First-principles data

[GGA-PBEsol] ZnInGaO₄ [R3m], point defect Be_Ga, ordered model, q = -1 (remark: its small supercell probably lowers the symmetry): 5th shortest Be–O interatomic distance = 3.10 angstrom, bond-stretching force constant k between Be and its 5th closest O atom = -0.8 eV/Å²